RPBE//r2SCAN+rVV10 gives an inhibitor layer of 1-hexene (bound by BuCHCH2 → BuCHCH2*) on bare Mo(110) (1.54 nm² cell) (remark: r2SCAN+rVV10 missed its lab check on layers' densities and losses; another form of the layer is likelier) a saturation coverage θ_sat (filled until no sites remain or further molecules gain over 0.7 eV less than the first) of 3.3 molecules per nm². rev-vdW-DF2//r2SCAN+rVV10 gives an inhibitor layer of ethanol (bound by EtOH → C2H5O* + ½ H2) on bare cubic TaN(100), distorted (1.54 nm² cell) (remark: r2SCAN+rVV10 missed its lab check on layers' densities and losses; its electronic state is in doubt) a saturation coverage θ_sat (filled until no sites remain or further molecules gain over 0.9 eV less than the first) of 7.8 molecules per nm². rev-vdW-DF2//r2SCAN+rVV10 predicts that an inhibitor layer of phenol (bound by phenol → C6H5O* + ½ H2) on clean TiN (100) facet (supercell area of 1.78 nm²) (remark: r2SCAN+rVV10 missed its lab check on layers' densities and losses; its electronic state is in doubt) has a saturation coverage θ_sat (filled until no sites remain or further molecules gain over 1.3 eV less than the first) of 5.6 molecules per nm². HSE06-D3(BJ)//r2SCAN+rVV10 gives an inhibitor layer of trimethoxy(phenyl)silane (bound by SiPh(OMe)3 + H* → SiC8H11O2* + CH4O) on amorphous Al2O3 with 7.2 OH/nm² (supercell area of 1.11 nm²) (remark: r2SCAN+rVV10 missed its lab check on layers' densities and losses; one patch of a glass that a learned potential made; sensitive to the site; the full layer is bonded otherwise than a lone molecule; the slab has a lower form) a saturation coverage θ_sat (filled until no sites remain or further molecules gain over 0.7 eV less than the first) of 1.8 molecules per nm².